tetragonal CuAl<sub>8</sub> (space group I4/mmm) was studied in PET-OMAD-S (machine-learned potential), where its compression modulus equals 81 GPa.
Sc3Hf3MnTe2 (space group P-62m) was studied in MACE-MPA-0 (machine-learned potential), where its compression modulus equals 65 GPa.
Within MACE-MPA-0 (machine-learned potential), tetragonal Pd<sub>3</sub>MnS<sub>4</sub> (space group P4<sub>2</sub>/m) is found to have a compression modulus of 104 GPa.
TaNbW2 (space group Fm-3m) was studied in PET-OMAD-S (machine-learned potential), where its compression modulus equals 224 GPa.
Within DFT-PBEsol, monoclinic ordered CsI<sub>0.5</sub>Br<sub>1.5</sub> (space group Cm) is found to have a compression modulus of 9 GPa.
Ni4Au3In2 (space group C2/m) was studied in DFT-PBEsol, where its compression modulus equals 168 GPa.
Within Stillinger-Weber (force field), monoclinic Cd<sub>2</sub>ZnSeSTe (space group Cm) is found to have a compression modulus of 60 GPa.
monoclinic Y<sub>2</sub>Fe<sub>2</sub>CSi<sub>2</sub> (space group C2/m) was studied in PET-OMat-S (machine-learned potential), where its compression modulus equals 127 GPa.